Simulation summary

Formula & Space group & System & Theory & Density of states within about 0.4 eV of the Fermi level [states/eV per atom] \\
\hline
TiPdGe & P$\bar{6}$m2, no. 187 & neutral Ti antisite on the Ge site, 36-site supercell & r²SCAN & 0.657 \\